| formula | space group | case | method | result |
|---|---|---|---|---|
| Ag2Te2S | C2/m | - | GGA-PBEsol | elastic Debye temperature 135.7 K |
| Ti2NiAs | P21/m | (010) surface, 7.1 Å film | HSE | calculated band gap 0.00 eV |
| Ag2GeS3 | Cmc21 | selenium incorporated on the sulfur sublattice (Se(S)) (next to 1 Ge), site fraction 1/24 | r²SCAN | substitution energy 0.21 eV |
| ordered In0.2Ga0.4Al0.4N | I4mm | (110) surface, 8.6 Å thick film | HSE | electron affinity 2.98 eV |
| ScHfP2 | I41/amd | - | r²SCAN | lattice constant a 5.251 Å; lattice constant c 10.55 Å; density 6.516 g/cm³; mean distance to the nearest neighbour 2.626 Å; shortest distance between two atoms 2.626 Å |
| NaIBr2 | P63/mmc | (11-20) surface, 9.2 Å thick film | HSE | calculated band gap 2.58 eV |
| La3YZn3Ga | R3m | - | GGA-PBEsol | density of states within about 0.4 eV of the Fermi level 0.902 states/eV per atom; shear modulus (Hill average) 28.75 GPa; Young's modulus (Hill average) 73.67 GPa; highest zone-centre vibration of the computed cell 137.0 cm⁻¹; energy of mixing from La4Zn3Ga and Y4Zn3Ga in the R-3m structure 13.32 meV/atom; Poisson's ratio (Hill average) 0.281 |
| Cs2CaI3Cl | Immm | - | TASK | calculated band gap 5.95 eV |